cubic Ru₂NiAl (Fm-3m) (at 6 gigapascals) was studied in SevenNet-l3i5 (machine-learned potential), where its atomic volume equals 12.7 Å³/atom.
InN (F-43m) was studied in PBE+D3(BJ), where its formation energy equals 0.03 eV atom⁻¹. Measurements on InN (P63mc) find a formation enthalpy of -4.8 kcal/mol (298 K).